Au on AlGaAs2(110) by DFT-r2SCAN => interface energy 0.598 J/m²
cubic GaP(110) on trigonal Rb2PtC2(10-10) by r2SCAN+rVV10 with HSE06 band edges => valence offset (film less substrate) -1.56 eV, conduction offset (film less substrate) -0.840 eV
cubic SrO(100) on orthorhombic Ca3VN3(100) by r2SCAN+rVV10 with HSE06 band edges => valence offset (film less substrate) -2.34 eV, conduction offset (film less substrate) 0.523 eV
Fm-3m CaTe(100) on F-43m CdTe(110) by r2SCAN+rVV10 with HSE06 band edges => valence offset (film less substrate) -0.0451 eV, conduction offset (film less substrate) 0.688 eV
film of t-ZrO2(101) on trigonal CaMg2As2(0001) by r2SCAN+rVV10 => work of separation 1.18 J/m², shortest distance across 1.96 Å, interface dipole 0.401 eV
I41/a BaMoO4(101) on Pna21 MgSiN2(010) by r2SCAN+rVV10 with HSE06 band edges => valence offset (film less substrate) -2.83 eV, conduction offset (film less substrate) -2.90 eV
Im-3m V(110) on R-3c Ga2O3(0001) by r2SCAN+rVV10 (remark: this method failed a lab check: work of separation) => work of separation 2.36 J/m²
γ-Ca2GeO4(010) on monoclinic ScAl3N4(010) [wurtzite (11-20)] by r2SCAN+rVV10 with HSE06 band edges => valence offset (film less substrate) -1.49 eV, conduction offset (film less substrate) -1.08 eV